Compound	Symmetry	System	Functional	Remark	Ionization potential [eV]	measured
Ga2SiS	I-42d, tetragonal	(110) facet, t_film = 5.9 Å	DFT-HSE06	-	5.43	-
lanthanum(III) selenide	R-3c, rhombohedral	(0001) facet, t_film = 13.0 Å	DFT-r2SCAN	-	6.91	-
Y2CI2	P-3m1, trigonal	2D sheet, 2-layer stack	r²SCAN+D3(BJ)	-	5.34	-
silver copper sulfide	Pnma, orthorhombic	(100) facet, t_film = 11.9 Å	DFT-r2SCAN	-	3.38	-
Cs2ReFBr5	I4mm, tetragonal	(100) facet, t_film = 14.9 Å	optPBE-vdW	not the ground state	5.48	-
potassium lanthanum sulfide	R-3m, rhombohedral	(11-20) facet, t_film = 10.6 Å	HSE12s	-	4.92	-
BaZnGe	P6_3/mmc, hexagonal	(11-20) facet, t_film = 8.8 Å	DFT-PBEsol	-	3.01	-
SrCuSb	P6_3/mmc, hexagonal	(11-20) facet, t_film = 6.7 Å	optPBE-vdW	-	4.02	-
GaBNP	C2/m	sheet, 1 layer	r²SCAN+D3(BJ)-ATM	-	5.53	-
MgZnSSe	R3m, rhombohedral	(11-20) facet, t_film = 8.0 Å	HSE06@PBE	-	6.72	-
silver chloride	R3m, rhombohedral	(11-20) facet, t_film = 8.4 Å	DFT-r2SCAN	-	6.83	AgCl (Fm-3m): ionisation energy 6 eV (photoemission threshold)
Y2BiSbO8	Cmmm	(010) surface, 10.8 Å film	r²SCAN+rVV10	-	7.14	-
Sr2PbSnO6	P2_1/c, monoclinic	(010) facet, t_film = 11.8 Å	HISS	-	7.54	-
TaIrO4	C2/m, monoclinic	(001) facet, t_film = 12.7 Å	r²SCAN+D3(BJ)-ATM	-	4.35	-
KBaSb	F-43m, cubic	(110) facet, t_film = 8.6 Å	LAK	-	3.13	-
InGeTe	R-3m, rhombohedral	2D sheet, 2-layer stack	r²SCAN+rVV10	-	5.05	-
Ga4AlSb5	I-4, tetragonal	(100) facet, t_film = 14.5 Å	DFT-HSE06	-	5.06	-
SrCaO4	C2/m, monoclinic	(010) facet, t_film = 7.1 Å	DFT-r2SCAN	-	3.77	-
BeSnSb2	-	slab cut parallel to the (110) plane, ~11 Å thick, indexed on the ordered crystal's axes, outermost Sb replaced by P	DFT-HSE06	-	5.08	-
CdGa4Bi4S	R3m	(010) surface, 4.4 Å film	DFT-PBEsol	-	4.56	-
Ca2In2S5	P-3m1, trigonal	2D sheet, 2-layer stack	mTASK	-	6.08	-
HgGa2Po4	I-42m, tetragonal	(101) facet, t_film = 5.5 Å	HISS+SOC	-	4.99	-
SrCa4S5	C2/m, monoclinic	(100) facet, t_film = 5.8 Å	DFT-PBEsol	-	4.09	-
Rb2Te5	C2/m, monoclinic	(001) facet, t_film = 5.1 Å	DFT-PBEsol	-	3.36	-